DFT results

Within MS2, ScIn2YN4 [Pmm2] (remark: doubtful: it includes the strain energy of another functional's geometry) is found to have a ΔH_f of -0.8 eV atom⁻¹.
Within MACE-MPA-0 (machine-learned potential), In3PbBi [P21/m] (remark: doubtful) is found to have a ΔH_f of 0.0 eV atom⁻¹.
BeCd3S4 [I-42m] was studied in DFT-PBEsol, where its ΔH_f equals -0.7 eV atom⁻¹.
La2AlSi2 [Immm] was studied in DFT-HSE06, where its ΔH_f equals -0.7 eV atom⁻¹.
ordered Y3Sc0.5In0.5N4 [P2/m] was studied in PET-OMAD-S (machine-learned potential), where its ΔH_f equals -1.6 eV atom⁻¹.
Within rev-vdW-DF2, K2Li2HfTe4 [C2/m] (remark: doubtful: it includes the strain energy of another functional's geometry) is found to have a ΔH_f of -1.0 eV atom⁻¹.
TlTaF6 [R-3m] was studied in OFR2 (remark: doubtful: it includes the strain energy of another functional's geometry), where its ΔH_f equals -2.9 eV atom⁻¹.
Within vdW-DF2, Fe6CoPt2Ni3 [P4mm] (remark: doubtful: it includes the strain energy of another functional's geometry) is found to have a ΔH_f of 0.0 eV atom⁻¹.
NaZnBi [P4/nmm] was studied in DFT (LDA), where its ΔH_f equals -0.1 eV atom⁻¹.
Within OFR2, Ga5AlP2Sb4 [C2] (remark: doubtful: it includes the strain energy of another functional's geometry) is found to have a ΔH_f of -0.3 eV atom⁻¹.
ZrNbSi2Bi2 [P4mm] was studied in DFT-PBEsol, where its ΔH_f equals -0.4 eV atom⁻¹.
Within GAM, Sc3IrRhSn [I4/mmm] is found to have a ΔH_f of -0.7 eV atom⁻¹.
CdSiCl6 [R-3] was studied in MS2, where its ΔH_f equals -1.0 eV atom⁻¹.
Li2InICl2 [I-42m] was studied in DFT (LDA), where its ΔH_f equals -1.5 eV atom⁻¹.
Within vdW-DF2, CuNi2In2 [P-3m1] (remark: doubtful: it includes the strain energy of another functional's geometry) is found to have a ΔH_f of 0.2 eV atom⁻¹.
Within DFT-r2SCAN, Ba2SiSSe3 [P21/m] is found to have a ΔH_f of -1.7 eV atom⁻¹.
C3H3N7Se3 [P-1] was studied in rVV10, where its ΔH_f equals 0.3 eV atom⁻¹.
Mg4Li3Ge [R-3m] was studied in rMS-RPBEl, where its ΔH_f equals -0.1 eV atom⁻¹.
RbVCl6 [C2/m] was studied in DFT-PBEsol, where its ΔH_f equals -1.3 eV atom⁻¹.
CaSnO3 [I4/mcm] was studied in DFT-r2SCAN, where its ΔH_f equals -2.5 eV atom⁻¹.
AuSnSb [F-43m] was studied in PBEsol+D3(BJ) (remark: doubtful: it includes the strain energy of another functional's geometry), where its ΔH_f equals 0.0 eV atom⁻¹.
ordered As2Te1.5S1.5 [Cm] was studied in r2SCAN+D3(BJ), where its ΔH_f equals -0.1 eV atom⁻¹.
Within PET-OMat-S (machine-learned potential), MoV2N [P4/nmm] is found to have a ΔH_f of -0.3 eV atom⁻¹.
InB3P4 [P-4m2] was studied in PBEsol+D3 (remark: doubtful: it includes the strain energy of another functional's geometry), where its ΔH_f equals -0.2 eV atom⁻¹.